DFT results

Calculations on TaSe2S (Cmcm) with r2SCAN+rVV10 yield a rigidity modulus of 25.5 GPa, a Young modulus of 64.7 GPa, a Poisson ratio of 0.27, a crystallographic density Dx of 7.40 g/cm^3, a hydrostatic bulk modulus of 38.6 GPa and a universal anisotropy factor AU of 4.4.
With r²SCAN, we obtain for Ca5InAl2 (I4/mcm) a rigidity modulus of 18.6 GPa, a Young modulus of 46.3 GPa, a Poisson ratio of 0.25, a crystallographic density Dx of 2.42 g/cm^3, a hydrostatic bulk modulus of 30.1 GPa and a universal anisotropy factor AU of 0.93.
With r²SCAN, we obtain for Fe2Co4GaSi (R-3m) a rigidity modulus of 117 GPa, a Young modulus of 298 GPa, a Poisson ratio of 0.28, a crystallographic density Dx of 8.28 g/cm^3, a hydrostatic bulk modulus of 222 GPa and a universal anisotropy factor AU of 0.68.
Calculations on MgAl2Te2Se2 (C2) with r2SCAN+rVV10 yield a rigidity modulus of 19.1 GPa, a Young modulus of 48.8 GPa, a Poisson ratio of 0.28, a crystallographic density Dx of 4.07 g/cm^3, a hydrostatic bulk modulus of 36.1 GPa and a universal anisotropy factor AU of 1.3.
With r²SCAN, we obtain for Sr3Ge2 (P4/mbm) a rigidity modulus of 16.3 GPa, a Young modulus of 41.9 GPa, a Poisson ratio of 0.29, a crystallographic density Dx of 4.20 g/cm^3, a hydrostatic bulk modulus of 32.1 GPa and a universal anisotropy factor AU of 2.6.
Calculations on Ba6Pt2Zn (P-31m) with r²SCAN yield a rigidity modulus of 8.5 GPa, a Young modulus of 22.0 GPa, a Poisson ratio of 0.29, a crystallographic density Dx of 5.04 g/cm^3, a hydrostatic bulk modulus of 17.8 GPa and a universal anisotropy factor AU of 0.12.
With r2SCAN+rVV10, we obtain for Ba4As (Cm) a rigidity modulus of 7.7 GPa, a Young modulus of 19.7 GPa, a Poisson ratio of 0.29, a crystallographic density Dx of 4.15 g/cm^3, a hydrostatic bulk modulus of 14.9 GPa and a universal anisotropy factor AU of 3.1.
Calculations on Sc4Ag3Au (P4/mmm) with r²SCAN yield a rigidity modulus of 36.3 GPa, a Young modulus of 96.6 GPa, a Poisson ratio of 0.33, a crystallographic density Dx of 7.35 g/cm^3, a hydrostatic bulk modulus of 95.0 GPa and a universal anisotropy factor AU of 0.77.
With r2SCAN+U, we obtain for K4MnMo3O12 (P-1) a rigidity modulus of 13.1 GPa, a Young modulus of 33.8 GPa, a Poisson ratio of 0.29, a crystallographic density Dx of 3.24 g/cm^3, a hydrostatic bulk modulus of 25.3 GPa and a universal anisotropy factor AU of 1.3.
With r2SCAN+rVV10, we obtain for C18H20N4O8 (P-1) a rigidity modulus of 6.3 GPa, a Young modulus of 16.6 GPa, a Poisson ratio of 0.31, a crystallographic density Dx of 1.57 g/cm^3, a hydrostatic bulk modulus of 13.3 GPa and a universal anisotropy factor AU of 2.6.
With r²SCAN, we obtain for VCr2C (Cmcm) a rigidity modulus of 158 GPa, a Young modulus of 403 GPa, a Poisson ratio of 0.28, a crystallographic density Dx of 7.03 g/cm^3, a hydrostatic bulk modulus of 301 GPa and a universal anisotropy factor AU of 0.19.
Calculations on Mn3O4F2 (P-1) with r2SCAN+U yield a rigidity modulus of 85.1 GPa, a Young modulus of 222 GPa, a Poisson ratio of 0.30, a crystallographic density Dx of 4.81 g/cm^3, a hydrostatic bulk modulus of 186 GPa and a universal anisotropy factor AU of 1.7.
Calculations on BaMg5Au3 (Cmcm) with r²SCAN yield a rigidity modulus of 18.5 GPa, a Young modulus of 49.7 GPa, a Poisson ratio of 0.34, a crystallographic density Dx of 6.62 g/cm^3, a hydrostatic bulk modulus of 52.2 GPa and a universal anisotropy factor AU of 0.48.
Calculations on Ca3MgIr3 (Cmcm) with r²SCAN yield a rigidity modulus of 34.3 GPa, a Young modulus of 89.2 GPa, a Poisson ratio of 0.30, a crystallographic density Dx of 7.70 g/cm^3, a hydrostatic bulk modulus of 74.3 GPa and a universal anisotropy factor AU of 0.14.
With r2SCAN+rVV10, we obtain for BaCu (R-3m) a rigidity modulus of 8.0 GPa, a Young modulus of 20.9 GPa, a Poisson ratio of 0.31, a crystallographic density Dx of 4.79 g/cm^3, a hydrostatic bulk modulus of 17.9 GPa and a universal anisotropy factor AU of 3.0.
With r²SCAN, we obtain for ZrTaIr2 (Amm2) a rigidity modulus of 75.1 GPa, a Young modulus of 204 GPa, a Poisson ratio of 0.36, a crystallographic density Dx of 15.8 g/cm^3, a hydrostatic bulk modulus of 231 GPa and a universal anisotropy factor AU of 2.6.